Formula  Functional  Remark  Desorption rate constant at 200 °C, log10(k/s⁻¹)  Desorption rate constant at 300 °C, log10(k/s⁻¹)  Desorption rate constant at 400 °C, log10(k/s⁻¹)
Ir(211) with adsorbed CH3CH2CHCH2  detailed balance with unit sticking on rev-vdW-DF2  this method missed its lab check on binding energies  -4.8  -0.9  1.8